Simulation summary

| formula | space group | case | method | remark | substitution energy E_sub [eV] |
|---|---|---|---|---|---|
| Ba₂La₂ZnW₂O₁₂ | R-3, rhombohedral | Nb(W) defect, on 1 of 4 sublattice sites | DFT-r2SCAN | - | 0.67 |
| Sc-Mo-Al compound Sc₂MoAl₃ | R-3m, rhombohedral | Hf(Sc) defect, on 1 of 16 sublattice sites | PET-MAD-S 1.6 (machine-learned potential) | - | -0.01 |
| Mn₂IrCo₂PtAl₂ | P-4m2, tetragonal | Ru(Ir) defect, on 1 of 4 sublattice sites | DFT (LDA) | doubtful: it includes the strain energy of another functional's geometry | 0.58 |
| barium rhodium palladium antimonide (Ba₂Rh₃PdSb₄) | C222, orthorhombic | Ge(Sb) defect (site 2 of 3), on 1 of 12 sublattice sites | DFT-HSE06 | - | 0.58 |
| zirconium silver selenide (Zr₂AgSe₄) | I4₁/amd, tetragonal | Hf(Zr) defect, on 1 of 8 sublattice sites | PET-OMat-S (machine-learned potential) | - | 0.13 |
| K₄Na₂AsBi | P-6m2, hexagonal | Se(Bi) defect, on 1 of 4 sublattice sites | DFT-HSE06 | doubtful: it includes the strain energy of another functional's geometry | -1.10 |
| HfSn₃S₇Se | R3m, rhombohedral | Sb(Sn) defect, on 1 of 12 sublattice sites | DFT-r2SCAN | - | 0.92 |
| sodium calcium vanadium oxide (NaCaVO₄) | Cmcm, orthorhombic | Sn(V) defect, on 1 of 4 sublattice sites | DFT-r2SCAN | - | 7.18 |